compound; space group; case; theory; remark; result
chlorine transfer from adsorbed Si2Cl6 to the Si-terminated (10-11) surface of hexagonal MoSi2 to form adsorbed SiCl2SiCl3; -; -; r²SCAN+rVV10//rev-vdW-DF2; the same calculation in rev-vdW-DF2 missed its lab check; "activation barrier from the adsorbed reactant 0.74 eV; energy of the transition state relative to the gas-phase reactant 0.18 eV"
monoclinic ZrO2; P21/c; Ge on Zr's site next to N on O's site, charge -1, on the O site with 4 Zr at 2.15 to 2.27 Å; r2SCAN; -; "Bader charge of O (one atom 2.2 Å from the defect's centre) -1.32 e; Bader charge of O (mean over 2 atoms 2.4 Å from the defect's centre) -1.32 e; Bader charge of O (one atom 2.6 Å from the defect's centre) -1.31 e; Bader charge of Zr (one atom 2.8 Å from the defect's centre) 2.63 e; Bader charge of O (one atom 2.8 Å from the defect's centre) -1.29 e; Bader charge of Zr (one atom 2.9 Å from the defect's centre) 2.63 e"
gas-phase reaction BMe3 → BMe2 + Me; -; -; PBE0-D3(BJ); not checked against measurements; "bond dissociation enthalpy at 298 K 420.7 kJ/mol; reaction entropy at 298 K and 1 bar 164 J/(mol K)"
indium gallium oxide (amorphous, 2 In per 1 Ga); -; "H atom (of a hydroxyl; nearest O at 1.009 and 1.62 Å; its O has Ga at 1.98 Å (which has 3 O), In at 2.28 Å (5 O), In at 2.30 Å (6 O)) at interstitial H (charge -1; as a hydroxyl; nearest metals Ga at 2.4 Å, In at 2.7 Å, In at 2.8 Å, In at 2.8 Å and In at 3.2 Å)"; HSE06 on r²SCAN geometries; "such values missed their lab check, which had only other elements; a learned potential made the glass; it may ionize in a larger cell; metals trap two of the electrons, and in HSE06 such forms are almost never as stable as charge +1"; "quadrupole coupling C_Q of ²H 0.176 MHz; field-gradient asymmetry η 0.07"
monoclinic Ga2O3; -; copper dopant on a gallium site (CuGa), charge 0, spin 1, on the Ga site with 6 O at a mean 2.00 Å, about Cs symmetry, nucleus: Ga with 6 O at 1.94 to 2.08 Å, 3.07 Å from the atom with the most spin, mean of 2 alike; DD-PBE0 on HSE06 geometries; -; "quadrupole coupling eQVzz/h of ⁶⁹Ga 10.9 MHz; net spin on the atom (in its Voronoi cell) -0.002 electrons"
rearranged form of fluorinated rutile TiO2(110), with terminal F and bridging F, after replacing 5.2 O per nm² by 2 F each; -; removal of one surface atom as TiF4(g), 1.15 nm² cell; rev-vdW-DF2//r²SCAN+rVV10; "not checked against measurements; a rebuilt layer, which a real surface needn't reach; an upper bound; sensitive to the slab's thickness"; removal energy (at the easiest site found, with any ligands taken from the surface) 0.43 eV
amorphous In-Zn oxide (In:Zn = 5:1); -; O atom (bonded to 4 In at 2.18 to 2.26 Å), defect-free, quenched sample 1; HSE06 on r²SCAN geometries; "such values missed their lab check; a learned potential made the glass"; quadrupole coupling C_Q of ¹⁷O 1.70 MHz
amorphous Si28B24N54C8H10 cell representing SiBCN with 8 at.% H; -; reaction B-N + NH3 → B-NH2 + H-N of one molecule with one B-N bond, selected typical bond: 1.44 Å, target B coordination: 2 N and 1 C, leaving N coordination: 2 B and 1 Si, angles to the bond at that N: 98°, 129°; PBE0-D3(BJ) on r²SCAN+rVV10 geometries; "barely checked against measurements; the glass is a bond-switching model; this glass's gap and easiest reactions may be those of defects; probably about 0.2 eV too low, to judge by coupled cluster on molecules; the attacked bond doesn't fully break"; "transition-state energy (relative to the free gas and the empty glass) 0.72 eV; activation barrier (from the molecule's lowest state beside the bond) 1.26 eV"
amorphous indium gallium zinc oxide with an atomic ratio of In:Ga:Zn = 1:4:1; -; "O atom (neighbours Ga at 1.86 Å (which has 4 O), Ga at 1.88 Å (4 O), Zn at 1.99 Å (3 O); 2.93 Å from the defect) at an O vacancy holding one H (charge +1; as H on metal; the missing O was bonded to 1 In and 2 Ga; nearest metals Zn at 2.0 Å, In at 2.3 Å, Ga at 2.7 Å, Ga at 3.1 Å and Ga at 3.4 Å)"; r²SCAN ΔSCF; "not checked against measurements; a learned potential made the glass; includes a lasting rearrangement of the glass; without the cell's charged background, about 0.2 eV higher per unit of positive charge"; core-level O 1s binding-energy shift (relative to its element's mean in the defect-free film) 0.35 eV
a-InGaZnO4 cooled at a rate of 270 × 10¹² K/s; -; "Zn atom (with a share of the trapped electrons; neighbours O at 1.98, 2.17 and 2.20 Å; nearest metal In at 2.58 Å; 1.57 Å from the defect) at an O vacancy holding one H (charge -1; as H on metal; the missing O was bonded to 1 In, 1 Ga and 1 Zn; nearest metals Zn at 1.6 Å, In at 2.0 Å, Ga at 2.5 Å, Zn at 3.1 Å and Zn at 3.5 Å)"; HSE06 on r²SCAN geometries; "such values missed their lab check; a learned potential made the glass; it may ionize in a larger cell; metals trap two of the electrons, and in HSE06 such forms are almost never as stable as charge +1; includes a lasting rearrangement of the glass"; "quadrupole coupling C_Q of ⁶⁷Zn -26.9 MHz; field-gradient asymmetry η 0.50"
aqueous-phase Ge–O bond scission in the GeO2 cluster model Ge(OH)3-OGe(OH)3 by HO2⁻ without O–O cleavage in the anion; -; plus 3 explicit H2O, etchant conc. 1 M, proceeding associatively; B3LYP-D4/C-PCM; this method missed its lab check; Gibbs energy rise at 25 °C (between the two points that set ωB97M-V's barrier) 33.1 kJ/mol
4H-SiC; -; potassium dopant on a carbon site (KC), 2b site, CN = 4 (Si), d_avg = 1.88 Å; DD-RSH-CAM; -; "distance from the K atom to its nearest neighbour, Si (charge -1) 2.69 Å; displacement of the K atom from the lattice site (charge -1) 0.05 Å; distance from the K atom to its nearest neighbour, Si (charge -2) 2.70 Å; displacement of the K atom from the lattice site (charge -2) 0.06 Å"
clean molybdenum (110) surface; -; iodoethane adsorbed, A = 1.12 nm² per cell; transition-state theory on rev-vdW-DF2//r²SCAN+rVV10; this method missed its lab check on desorption; "Arrhenius activation energy of molecular desorption (250 °C) 1.33 eV; log10 of the rate constant of molecular desorption in s⁻¹ (150 °C) 0.4; log10 of the rate constant of molecular desorption in s⁻¹ (250 °C) 3.4; log10 of the rate constant of molecular desorption in s⁻¹ (350 °C) 5.5; log10 of the rate constant of molecular desorption in s⁻¹ (450 °C) 6.9"
Si(OH)F2–CH3 + H3O⁺(aq) (Si–C acid hydrolysis, low-k OSG cluster model); -; plus 3 explicit H2O, etchant conc. 1 M, proceeding associatively; r²SCAN-D4/SMD//B3LYP-D4; "this method missed its lab check; probably too high, as the hydronium must stay beside the bond"; "Gibbs energy of the reactant complex relative to the separated reactants (25 °C) 27.8 kJ/mol; Gibbs energy of the intermediate relative to the separated reactants (adduct, 25 °C) 63.0 kJ/mol; Gibbs energy of the second transition state relative to the separated reactants (Si-C breaks and 3 H transfers, 25 °C) 171.3 kJ/mol; Gibbs energy of the product complex relative to the separated reactants (25 °C) -44.8 kJ/mol"
rs-MgO; -; (111) film clamped to the lattice of NbN, space group R-3m, pseudocubic axes a ≤ b ≤ c, single domain at 0 K and fixed strain; LDA; "not checked against measurements; r2SCAN+rVV10 misses the rise in permittivity seen in real (Be,Mg)O films"; "permittivity between fields of ±1 MV/cm (normal to the film) 12.1; polarization induced by 1 MV/cm (normal to the film) 0.98 μC/cm²; energy density stored at 1 MV/cm (normal to the film) 0.49 J/cm³"
Cu; Fm-3m; free-standing 0.76 nm thick (110) film, 6 atomic layers, with 5.5 Cl atoms/nm² adsorbed in an ordered layer on the top face; r2SCAN; -; "height of Cl above the film's highest atom 1.83 Å; shortest distance from adsorbed Cl to Cu 2.22 Å"